With MACE-MPA-0 (machine-learned potential), we obtain for ordered InP₀.₄Sb₀.₆ (I4̄m2) a formation enthalpy of -0.13 eV per atom. Calculations on Hf2 N2 Se1 (P3̄m1) with LDA yield an average volume per atom of 14.3 A^3/atom.